{"compound": "ZnSnSb₂(100) on CaSe(100)", "method": "r²SCAN+rVV10 with HSE06 band edges", "valence band offset E_v(film) − E_v(substrate) [eV]": 0.826, "conduction band offset E_c(film) − E_c(substrate) [eV]": -1.66}
{"compound": "ZnTe(110) on ZrSiO₄(100)", "method": "r²SCAN+rVV10 with HSE06 band edges", "valence band offset E_v(film) − E_v(substrate) [eV]": 3.73, "conduction band offset E_c(film) − E_c(substrate) [eV]": -0.726}